Computed values

- monoclinic Zr3Hf2BN4 [C2/m, No. 12]: SCAN (remark: doubtful: it includes the strain energy of another functional's geometry) enthalpy of mixing ΔH_mix from the I4/m end members Hf5BN4 and Zr5BN4 2.289 meV/atom